Calculated properties

scission of surface-bound CH₃C(O)₂CHCO into surface-bound CH₃C(CH)(O)O and CO on Ir(100) by optB88-vdW//rev-vdW-DF2 (remark: not checked against measurements) -> reaction energy (each species adsorbed separately) -0.59 eV
Cl loss from adsorbed NiCl₂ to give NiCl* and Cl* on the Al/Ni termination of NiAl(110) after preadsorption of 7.5 CH₃/nm², cell cross-section 0.94 nm^2 by optB88-vdW//rev-vdW-DF2 (remark: this method puts whole depositions too far uphill; the layer rearranges into a higher form than its reference, and a lower one may exist; the layer rearranges into a lower form than its reference; an adsorbed state may be short-lived; the layer has a lower arrangement that the search missed) -> reaction energy (each species adsorbed separately) -0.93 eV
the reaction RhCl(PF3)2* + B* → Rh(PF3)2* + BCl* on Rh(100) by RPBE//rev-vdW-DF2 (remark: this method puts whole depositions too far uphill; a bond is so stretched that an adsorbate may be little more than its pieces; a ligand is bound by another atom than usual) -> reaction energy (each species adsorbed separately) 0.40 eV
β-phase PbF₂(111), ligand transfer F* + HCl → Cl* + HF, which hands Cl to a top Pb atom (originally bonded to 7 F), 1.35 nm^2 surface supercell by RPBE//r²SCAN+rVV10 (remark: not checked against measurements; may include a rearrangement of the surface; other bonds change too) -> reaction energy (from the separated reactants to the separated products) 0.83 eV
reaction Co(tmeda)Cl2* → Co(CH3N(CH3)CH2CHN(CH3)CH3)Cl2* + H* on Si-terminated CoSi2(111), tmeda: tetramethylethylenediamine by rev-vdW-DF2 (remark: this method puts whole depositions too far uphill; a bond is so stretched that an adsorbate may be little more than its pieces) -> reaction energy (each species adsorbed separately) -0.25 eV
the reaction N2H4* → NH2NH* + H* on Mo(321) precovered with 1.8 acac per nm², 1.67 nm² cell, acac: acetylacetonate by rev-vdW-DF2 (remark: not checked against measurements; the layer has a lower arrangement that the search missed) -> reaction energy (each species adsorbed separately) -1.27 eV
the reaction Al(CH3CH(CH2)CH3)2(iPr-amd)* → Al(CH3CH(CH2)CH3)(iPr-amd)* + CH3CH(CH2)CH3* on Al/Cu-terminated θ-CuAl2(101), iPr-amd: N,N'-diisopropylacetamidinate by rev-vdW-DF2 (remark: this method puts whole depositions too far uphill) -> reaction energy (each species adsorbed separately) -0.63 eV
Si₃₀C₁₀O₅₅H₃₀ supercell representing OSG (SiCOH) with 1 terminal methyl per 3 Si, reaction Si-O + HBr → Si-Br + H-O of one molecule with one Si-O bond, 3-bond average, typical sites by r²SCAN+rVV10 (remark: this method missed its lab check on reaction energies; the glass is a bond-switching model; at some sites the attacked bond doesn't fully break) -> reaction energy (from the free gas and the empty glass, negative if favourable) 1.20 eV
bond-breaking step that turns adsorbed Hf(NH₂)Br₂ into adsorbed Hf(NH)Br₂ plus hydrogen adatom on Hf/N-terminated HfN(100) by r²SCAN+rVV10//rev-vdW-DF2 (remark: this method puts whole depositions too far uphill) -> reaction energy (each species adsorbed separately) -0.46 eV
F-covered monoclinic HfO₂(1̄11), 18.3 F atoms/nm², ligand transfer F* + Al(CH3)3 → CH3* + AlF(CH3)2, which hands CH3 to a top Hf atom (originally bonded to 5 F and 3 O; already with 1 CH3 in place of as many F), 1.31 nm^2 surface supercell by RPBE//r²SCAN+rVV10 (remark: not checked against measurements; a surface atom is also pulled from its site; the product has a lower form; the starting surface has a lower form; the surface is metastable, as it has a lower form) -> reaction energy (from the separated reactants to the separated products) -0.46 eV, desorption energy of the gaseous product 0.84 eV
reaction Cu(dmap)* → Cu* + dmap* on Al/Cu-terminated η2-CuAl(001) (axes b < c < a), dmap: 1-dimethylamino-2-propoxide by rev-vdW-DF2 (remark: this method puts whole depositions too far uphill) -> reaction energy (each species adsorbed separately) 0.02 eV
elementary step *C₂H₂ → *CHC + *H over Sc/Si-terminated ScSi(010) (lattice parameters ordered c < a < b) by r²SCAN+rVV10//rev-vdW-DF2 (remark: not checked against measurements) -> reaction energy (each species adsorbed separately) 0.16 eV
surface decomposition of SiBrI₃* to SiI₃* + Br* on the Si termination of Mo₅Si₃(110) by rev-vdW-DF2 (remark: not checked against measurements) -> reaction energy (each species adsorbed separately) -0.44 eV
RuF₅(ads) → RuF₄(ads) + F(ads) on Al-terminated RuAl(100), CH₃-precovered at 5.6 nm⁻², cell cross-section 1.07 nm^2 by r²SCAN+rVV10//rev-vdW-DF2 (remark: this method puts whole depositions too far uphill; the layer rearranges into a higher form than its reference, and a lower one may exist) -> reaction energy (each species adsorbed separately) -1.65 eV
amorphous SiO2 with 4.1 OH per nm², reaction O-H* + O-Nb(OEt)4* → (O)2Nb(OEt)3* + EtOH (later ligand exchange; following O-H* + Nb(OEt)5 → O-Nb(OEt)4* + EtOH; the grafted Nb is bonded to one O and one OH of the surface), 1.45 nm² cell by RPBE//r²SCAN+rVV10 (remark: not checked against measurements; one patch of a glass that a learned potential made) -> reaction energy (to the separated products) -0.06 eV, reaction energy (to the separated products, at the best site found) 0.15 eV, reaction energy (to the adsorbed products, before desorption) -0.42 eV, desorption energy of the gaseous product 0.36 eV
C-N bond scission in adsorbed CN to give C* + N* on Si/Ti-terminated Ti₅Si₃(0001) by rev-vdW-DF2 (remark: not checked against measurements; the program warned about an electronic state; an adsorbed atom has sunk below the surface) -> reaction energy (each species adsorbed separately) -5.17 eV
*N₂H₄ → *NH₂NH + *H on CH₃*-precovered Ru(0001), 5.9 CH₃* nm⁻², cell cross-section 1.02 nm^2 by optB88-vdW//rev-vdW-DF2 (remark: not checked against measurements) -> reaction energy (each species adsorbed separately) -0.64 eV
(110) MgF₂ surface, ligand transfer F* + GeCl4 → Cl* + GeFCl3, which hands Cl to a top Mg atom (originally bonded to 5 F), 1.58 nm^2 surface supercell by ωB97M-V//r²SCAN+rVV10 (remark: not checked against measurements; the ligand ends on another atom) -> reaction energy (from the separated reactants to the separated products) 0.42 eV
amorphous ZrSiO4, reaction Zr-O + NH3 → Zr-NH2 + H-O of one molecule with one Zr-O bond, mean over 3 typical bonds by r²SCAN+rVV10 (remark: this method missed its lab check on reaction energies; a learned potential made the glass; the search is unsure in glasses with a metal; at some sites the attacked bond doesn't fully break; at some sites it includes a lasting rearrangement of the glass) -> reaction energy (from the free gas and the empty glass, negative if favourable) 0.89 eV
bare rutile SnO2(110), etch step *Sn + *OH + HBr(g) → *Sn-Br + H2O(g) (HBr turning OH into H2O; once the site has reacted with 1 HBr), 1.29 nm² cell by RPBE//r²SCAN+rVV10 (remark: not checked against measurements; sensitive to the slab's thickness) -> reaction energy (from the separated reactants to the separated products) 0.85 eV, reaction energy (from the separated reactants to the separated products, at the best site found) 0.18 eV, reaction energy (from the separated reactants to the adsorbed products, before desorption) -0.50 eV
decomposition of adsorbed CH₃F to adsorbed CH₃ and adsorbed F on silicon-terminated HfSi(210) (indexed with b < c < a) by r²SCAN+rVV10//rev-vdW-DF2 (remark: not checked against measurements) -> reaction energy (each species adsorbed separately) -1.82 eV
SiBr₂Cl(ads) → SiBr₂(ads) + Cl(ads) on tetragonal MoSi₂(110) (Mo/Si termination) by optB88-vdW//rev-vdW-DF2 (remark: not checked against measurements) -> reaction energy (each species adsorbed separately) -0.31 eV
dissociation of adsorbed SiH₂I₂ into adsorbed SiH₂I and I on the Cl-covered, Si-terminated Mo₃Si(110) surface (8.9 Cl nm⁻²), cell cross-section 1.35 nm^2 by optB88-vdW//rev-vdW-DF2 (remark: not checked against measurements; it may split as it lands; the layer rearranges into a higher form than its reference, and a lower one may exist) -> reaction energy (each species adsorbed separately) 1.76 eV
SiHCl₃* → SiHCl₂* + Cl* on Si-terminated tetragonal WSi₂(112) with 14.5 preadsorbed Si atoms/nm², cell cross-section 1.24 nm^2 by r²SCAN+rVV10//rev-vdW-DF2 (remark: not checked against measurements; an adsorbed state may be short-lived; the surface itself rearranges; the search may have missed a lower arrangement of the layer) -> reaction energy (each species adsorbed separately) -1.49 eV
(2×1)-reconstructed Si(100) carrying one Cl on every dimer atom, etch step (*Si)2SiCl2 + Br(g) → (*Si)SiBrCl2 + *Si• (Br• breaking the Si-Si back bond; once the site has reacted with 1 Cl2), 1.18 nm^2 surface supercell by HSE06-D3(BJ)//r²SCAN+rVV10 with a CCSD(T) cluster correction (remark: not checked against measurements; includes the strain of a crowded layer; the path was followed in a higher electronic state; without the halogen atom's spin-orbit coupling) -> reaction energy (from the separated reactants to the product) -1.79 eV
the reaction Ni(PF3)3* → Ni(PF3)2* + PF3* on Al-terminated Ni2Al3(10-11) by r²SCAN+rVV10//rev-vdW-DF2 (remark: this method puts whole depositions too far uphill; an adsorbate has partly split) -> reaction energy (each species adsorbed separately) -2.06 eV
surface reaction cyclo[CCCHCH₂CHCCHCH](a) → CCHCH₂CHCCHCHC(a) on the Pt(111) facet by RPBE//rev-vdW-DF2 (remark: not checked against measurements) -> reaction energy (each species adsorbed separately) -0.81 eV
decomposition of CH₃CHNCH₃* into CH₃CNCH₃* and H* over Ni/Si-terminated NiSi(010) (lattice constants ordered b < a < c) by rev-vdW-DF2 (remark: not checked against measurements) -> reaction energy (each species adsorbed separately) 0.01 eV
reaction CCHCHCC* → CHCHC* + C2* on Al-terminated D0₂₃-ZrAl₃(110) by RPBE//rev-vdW-DF2 (remark: not checked against measurements) -> reaction energy (each species adsorbed separately) 0.48 eV